Computed values

The reaction Hf(CF3COO)* + CF3COOH(g) → Hf(CF3COO)2* + H* (on O) at a top Hf atom (originally bonded to 5 O) on clean surface of amorphous HfO2 (1.19 nm² surface cell) was studied in RPBE//r2SCAN+rVV10 (remark: not checked against measurements; a state may be metastable; one patch of a glass that a learned potential made), where its energy of reaction for ligand uptake equals -0.37 eV.